Simulation summary

Compound; Symmetry; System; Method; Remark; Result
Si0.5Ge0.5(100)-(2×1), with one H on each dimer atom versus amorphous SiO2 with 4.1 OH per nm²; -; "initial uptake of HfCl4 after the inhibitor (dimethylamino)trimethylsilane (100 Pa; a full layer wherever it stays), precursor at 10 Pa"; transition-state theory on ωB97M-V//r2SCAN+rVV10 (no better than guessing on published processes); "r2SCAN+rVV10 missed its lab check on sticking probabilities; first steps on ideal surfaces, not a film's selectivity; one patch of a glass that a learned potential made; the limits are for a further step that takes 1 s or no time; the slab has a lower form; this approach missed its lab check on selectivity; uptake on SiO2 may be too high"; "lower limit of [log10 R_uptake(H-terminated SiGe) − log10 R_uptake(SiO2)] at 150 °C -4.8; lower limit of [log10 R_uptake(H-terminated SiGe) − log10 R_uptake(SiO2)] at 250 °C -3.6; upper limit of log10 S at 150 °C (S = uptake rate on H-terminated SiGe divided by that on SiO2) -1.3; upper limit of log10 S at 250 °C (S = uptake rate on H-terminated SiGe divided by that on SiO2) -0.9"
Al2O3 on Si(001) with an interfacial SiO2 layer; -; "O atom (bonded to 3 Al at 1.76 to 1.88 Å; 3.8 Å into the amorphous Al2O3 from the SiO2/Al2O3 interface nearest the channel's lower face) in a stack"; r2SCAN ΔSCF on HSE06 geometries; "atoms' shifts narrowly missed their lab check; one small model of the interface; includes this model's interface dipole"; ΔBE(O 1s) vs. the interior mean of the a-SiO2 on the channel's top surface -0.99 eV
gaseous Ru(C2H4)(CO); -; name: carbonyl(ethylene)ruthenium; ωB97X-D3(BJ); a ground state's spin is unsure; "shortest distance from the central ruthenium atom to a ligand carbon atom 1.768 Å; maximum centre-to-ligand Ru–C distance 2.050 Å; C-Ru-C2H4 angle 92 degrees"
bixbyite In2O3; Ia-3; C on O's site next to N on O's site, charge +3; r2SCAN; -; "Bader charge of one In atom 4.2 Å from the defect center 1.81 e; avg. Bader charge (2 O sites, 4.2 Å from defect center) -1.27 e; Bader charge of one O atom 4.3 Å from the defect center -1.26 e"
the gas-phase dissociative ionization e⁻ + Ti(OMe)3(SMe) → Ti(OMe)2(SMe)⁺ + OCH3 + 2 e⁻; -; -; r2SCAN-D4//ωB97X-D3(BJ); not checked against measurements; 0 K thermochemical threshold energy 10.61 eV
gas-phase dissociation CF3CH=CF2⁻ → CF2CHCF2 + F⁻; -; parent molecule: 1,1,3,3,3-pentafluoropropene; ωB97M-V//ωB97X-D3(BJ); not checked against measurements; ΔE_diss(0 K) 1.72 eV
RP Sr4Ti3O10; -; (001) film at +1% biaxial strain, space group Fmm2; r2SCAN+rVV10; not checked against measurements; "O contribution to the valence band maximum 0.98; fractional contribution of titanium to the conduction band edge 0.94"
dissociation of adsorbed Si2H6 into 2 adsorbed SiH3 on Cu(111); -; -; rev-vdW-DF2; "this method missed its lab check; an adsorbate has partly split; it probably has a faster way to split"; transition-state energy relative to the adsorbed reactant 0.07 eV
4H-SiC; -; substitutional Sn impurity at the C site, 4H polytype, hexagonal (h) C site, charge +2, no free-carrier scattering, 1e20 defects/cm³, averaged over directions; r2SCAN + T-matrix and Boltzmann transport; "this method missed its lab check on dopants that give free carriers; the defect's scattering is probably a little low; rough, as its electronic state depends on the k-points"; κ_lat at 300 K with the defect modeled as a pure force-constant perturbation 137 W m⁻¹ K⁻¹
β-Si3N4(0001) with 6.0 Cl and 6.0 NH per nm²; -; recoil ejection of NH from the surface, kick along the outward normal to the group NH as a whole, which has 2 N-Si bonds to the surface and whose N lies 1.88 Å below the highest atom, 1.50 nm² cell at 0 K, one trajectory after a recoil of 11.86 eV; r2SCAN molecular dynamics; -; "potential energy change ΔV at 4.51 fs along the trajectory 2.33 eV; potential energy change ΔV at 9.86 fs along the trajectory 6.18 eV; potential energy change ΔV at 17.16 fs along the trajectory 7.73 eV; potential energy change ΔV at 27.68 fs along the trajectory 8.45 eV; potential energy change ΔV at 42.75 fs along the trajectory 8.76 eV; potential energy change ΔV at 85.84 fs along the trajectory 10.21 eV"
AlMe2Cl adsorbed on Si(111), with one F on each top Si atom; -; coverage 0.87 per nm², reacted: AlC2H6FCl (with F from the surface, on Si); RPBE-D3//r2SCAN+rVV10; "not checked against measurements; an idealized termination; counts from the monomer, though the vapour can be largely dimers; other products may be lower"; adsorption energy with surface reaction, referenced to the gas-phase molecule (exothermic negative) -0.44 eV
MgO; Fm-3m, No. 225; primary O recoil, bonded to 6 Mg, 184-atom cell at 0 K, kicked along [0.59 -0.85 -1], 46° from pointing at a bonded neighbour, on a line that passes 0.8 Å from the Mg atom 3.5 Å ahead, one trajectory after a recoil of 35.7 eV; PBEsol on r2SCAN geometries; not checked against measurements; stored energy of the relaxed damage 9.31 eV
h-BN-like Al0.75Sc0.25N with 16.7% La substitution on the cation sublattice, layers constrained to be planar; -; clamped to the wurtzite phase's (0001) plane at -2% biaxial strain, one quasi-random Al28Sc12La8N48 cell; r2SCAN+rVV10; not checked against measurements; "lattice constant a 3.296 Å; unit-cell dimension along the c axis 5.418 Å"
ZrIr; Cmcm, No. 63; r2SCAN structure, axes a < c < b; r2SCAN; -; ballistic-limit conductance per cross-sectional area, current crossing the (111) plane 0.548 ×10¹⁵ S/m²
wurtzite AlN with Mg on 33.3% of the cation sites and Ta on 16.7% of the cation sites; -; stress-free, one quasi-random Al24Mg16Ta8N48 cell, single domain; PBEsol; not checked against measurements; "elastic constant C11 265 GPa; elastic constant C12 129 GPa; elastic constant C13 111 GPa; elastic constant C33 111 GPa; elastic constant C44 89 GPa"
CoSi2; Fm-3m, No. 225; freestanding 1.23-nm-thick (111)-oriented thin film, 12 atomic layers, both faces Si-terminated and cut 0.77 Å above the next Co layer, with 8.2 Cl atoms/nm² adsorbed in an ordered layer on the top face, 300 K, current along [1-21]; PBEsol on rescaled r2SCAN geometries; not checked against measurements; "width-normalized ballistic conductance at ΔE_F = -0.2 eV 12.6 G₀/nm; width-normalized ballistic conductance at ΔE_F = -0.1 eV 12.2 G₀/nm; width-normalized ballistic conductance at ΔE_F = +0.1 eV 9.83 G₀/nm; width-normalized ballistic conductance at ΔE_F = +0.2 eV 8.52 G₀/nm"
Ru; P63/mmc; Br trapped at a vacancy, Br next to 12 Ru, including the vacancy's formation, Br taken from Br2 gas; RPBE on rescaled r2SCAN geometries; not checked against measurements; "energy of solution ΔE_sol (ZPE not included) 4.13 eV; E_sol incl. r2SCAN ZPE 4.14 eV"
zinc blende SiGe; F-43m, No. 216; H at an interstitial site neighboring a Si-site vacancy, an ordered alloy, charge -2, spin 1/2, about Cs symmetry, nucleus: Si with 4 Ge at 2.41 to 2.47 Å, 2.47 Å from the atom with the most spin, mean of 2 alike; r2SCAN on HSE06 geometries; the isotropic part lacks core polarization; "isotropic hyperfine constant a(²⁹Si) -56.8 MHz; ²⁹Si anisotropic hyperfine parameter b (with A∥ = a + 2b) -6.91 MHz"
gas-phase dissociative ionization e⁻ + AlMe2(SiH3) → AlMe(SiH3)⁺ + CH3 + 2 e⁻; -; -; r2SCAN-D4//ωB97X-D3(BJ); not checked against measurements; 0 K thermochemical threshold energy 9.51 eV
clean (110) surface of molybdenum; -; "F atom (bonded to Hf, and to Mo of the surface; one of 3 alike) of intact adsorbed HfF4, coverage 0.89 per nm²"; r2SCAN ΔSCF on r2SCAN+rVV10 geometries; not checked against measurements; "F 1s BE shift (after adding the work function of the surface without adsorbates, reference: F attached to Hf in HfF4 vapor) -3.19 eV; F 1s CLS in the initial-state approximation, relative to F bonded to Hf in gas-phase HfF4, after addition of the adsorbate-free slab's work function -0.05 eV; final-state contribution to the F 1s core-level shift relative to F bonded to Hf in gas-phase HfF4, with the work function of the adsorbate-free surface added -3.14 eV"
a-In-Ga-O (cation ratio In:Ga = 1:1); -; O atom (bonded to 3 In and 1 Ga at 1.85 to 2.24 Å), defect-free, quenched sample 1; HSE06 on r2SCAN geometries; "such values missed their lab check; a learned potential made the glass"; electric quadrupole coupling constant C_Q of the O-17 nucleus 4.75 MHz
CH3N(C)CHC adsorbed on Ni(111); -; -; optB88-vdW//rev-vdW-DF2; the same calculation in rev-vdW-DF2 missed its lab check; formation energy referenced to gas-phase CH4, NH3 and H2 4.76 eV
pseudomorphic gold on palladium (110); -; -; RPBE; "the same calculation in r2SCAN+rVV10 missed its lab check on wetting; the program warned about an electronic state; the slab's magnetism may be an artefact"; "ΔE_f (ML 1) per atom vs. unstrained bulk metal, negative for wetting -0.46 eV; energy per atom to add ML 2, referenced to strain-free bulk metal -0.06 eV; energy per atom to add ML 3, referenced to strain-free bulk metal -0.03 eV; surface energy change Δγ at 1 ML, with the film metal referenced to its bulk -0.66 J m-2; per-atom atomization energy of the first adsorbed monolayer, to free atoms and the bare substrate 2.92 eV; energy per atom to bury the first monolayer beneath the top substrate layer 0.24 eV"
gaseous AlH3; -; name: aluminium trihydride; binary-encounter-Bethe (BEB) theory on Hartree-Fock orbitals with an ωB97M-V threshold; not checked against measurements; "100 eV total electron ionisation (EI) cross-section 4.24 Å²; 200 eV total electron ionisation (EI) cross-section 3.03 Å²; 500 eV total electron ionisation (EI) cross-section 1.64 Å²; 1000 eV total electron ionisation (EI) cross-section 0.959 Å²"
pristine amorphous Al2O3 surface; -; reaction Al* + TiCl4(g) → [1 Ti in Al's place, with 1 Cl adsorbed]* + AlCl3(g) at a top Al atom (originally bonded to 3 O), 1.11 nm² cell; rev-vdW-DF2//r2SCAN+rVV10; "not checked against measurements; one patch of a glass that a learned potential made"; reaction energy of the conversion -0.55 eV
CrB-type VB; Cmcm, No. 63; -; r2SCAN + Boltzmann transport; this method missed its lab check; "phonon-limited electrical resistivity along a at 373 K 18.6 micro-ohm cm; ρ_ph along the b axis at 373 K 12.3 micro-ohm cm; c-axis phonon-limited resistivity at 373 K 12.4 micro-ohm cm; orientationally averaged phonon-limited resistivity at 373 K 13.9 micro-ohm cm"
hydrogenated amorphous silicon carbonitride (SiCN:H) with 21% H (modelled as Si46N32C26H28); -; reaction Si-N + NH3 → Si-NH2 + H-N of one molecule with one Si-N bond, at one 1.81 Å bond picked as typical, with the attacked Si bonded to 3 N and 1 C, and the leaving N to 3 Si at angles of 113° and 121° to the bond; r2SCAN on r2SCAN+rVV10 geometries; "the same calculation in r2SCAN+rVV10 missed its lab check on reaction energies; the glass is a bond-switching model; other bonds change too; this glass's gap and easiest reactions may be those of defects"; energy of the product minus that of the free molecule plus the empty glass 2.01 eV
amorphous In-Ga-Zn oxide (In:Ga:Zn = 1:3:2); -; "O atom (bonded to 1 In, 1 Ga and 1 Zn; 2.92 Å from the defect) at an O vacancy (charge +2; the missing O was bonded to 2 In, 1 Ga and 1 Zn; nearest metals In at 2.1 Å, Ga at 2.2 Å, Zn at 2.5 Å, Zn at 3.6 Å and In at 3.6 Å)"; LAK on r2SCAN geometries; "such values missed their lab check; a learned potential made the glass"; electric quadrupole coupling constant C_Q of the O-17 nucleus 3.50 MHz
Ti(N(CH3)2)Cl2 adsorbed on N/Ti-terminated TiN(100); -; -; optB88-vdW//rev-vdW-DF2; the same calculation in rev-vdW-DF2 missed its lab check; formation energy referenced to solid Ti and gas-phase CH4, NH3, HCl and H2 -3.87 eV
InGaZnO4; P2/m, No. 10; O-site vacancy neighboring a substitutional Al impurity at the Ga site, with its cations ordered, on the O site with 1 Ga + 3 In neighbours at a mean 2.15 Å, net spin 1 μB at charge +1 and 0 μB at charge 0, in a metastable form at charge 0; HISS + one-dimensional multiphonon theory with HSE06 coupling; "one charge is never the lowest (negative U); the pair isn't bound at some charges; near or past the s-wave limit, so it only shows fast capture; such values missed their lab check badly, and real capture can be far faster"; direct NMP electron capture cross section, 300 K, charge state +1 8.2e-13 cm²
WSi2; I4/mmm, No. 139; Ag hopping between interstitial positions; PBEsol on r2SCAN geometries; not checked against measurements; "migration barrier within the (001) plane 2.80 eV; upper-bound activation energy for migration in three dimensions 3.43 eV"
bare W(110); -; "reaction AlMe3 → C3H8Al* + H* (by C-H scission; AlMe3 = trimethylaluminium) at a full inhibitor layer of acetic acid (bound by AcOH → C2H3O2* + ½ H2; 7.4 per nm²), 1.48 nm² cell"; r2SCAN+rVV10; "not checked against measurements; the inhibitors move aside, over an unknown barrier"; "apparent barrier (transition state vs. separated reactants) 2.31 eV; barrier height measured from the adsorbed state 3.61 eV; TS energy on the inhibited surface relative to that on the uninhibited surface, each at its best site 4.13 eV; adsorbed-product state energy with respect to the isolated reactants 2.00 eV"